derived from DFT (r2SCAN) run on Cs2CdSnTe4 (I-42m) finished: Eg (r2SCAN starting point of G0W0) = 1.18 eV
DFT (r2SCAN) run on YMoO3 (Pnma, No. 62), start: r²SCAN finished: Eg (r2SCAN starting point of G0W0) = 1.69 eV
DFT (r2SCAN) run on cobalt aluminate spinel, start: r²SCAN finished: Eg (r2SCAN starting point of G0W0) = 2.29 eV
derived from DFT (r2SCAN) run on Tl8S3I2 (C2/m, No. 12) finished: Eg (r2SCAN starting point of G0W0) = 1.19 eV
DFT (r2SCAN) run on calcite-type vanadium borate (R-3c, No. 167), start: r²SCAN finished: Eg (r2SCAN starting point of G0W0) = 0.40 eV
derived from DFT (r2SCAN) run on hexagonal yttrium oxysulfide (P-3m1, No. 164) finished: Eg (r2SCAN starting point of G0W0) = 3.41 eV
derived from DFT (r2SCAN) run on Tl2S3 (Cc) finished: Eg (r2SCAN starting point of G0W0) = 1.30 eV
derived from DFT (r2SCAN) run on Dion–Jacobson layered perovskite CsSr2Nb3O10 finished: Eg (r2SCAN starting point of G0W0) = 2.04 eV
derived from DFT (r2SCAN) run on Mg4CdSe5 (R3m) finished: Eg (r2SCAN starting point of G0W0) = 2.27 eV
derived from DFT (r2SCAN) run on Mg4ZnS5 (R3m, No. 160) finished: Eg (r2SCAN starting point of G0W0) = 3.26 eV
derived from DFT (r2SCAN) run on indium sulfide (Cc, No. 9) finished: Eg (r2SCAN starting point of G0W0) = 1.54 eV
DFT (r2SCAN) run on InVO3 (Pnma, No. 62), start: r²SCAN finished: Eg (r2SCAN starting point of G0W0) = 0.43 eV
derived from DFT (r2SCAN) run on barium metatantalate (P-31m, No. 162) finished: Eg (r2SCAN starting point of G0W0) = 4.88 eV
derived from DFT (r2SCAN) run on Li2GeTe3 (Cc, No. 9) finished: Eg (r2SCAN starting point of G0W0) = 0.97 eV